Computed values

monoclinic TiNiAl4 (space group P2/c, monoclinic) by r²SCAN -> volume 14.5 Å³ per atom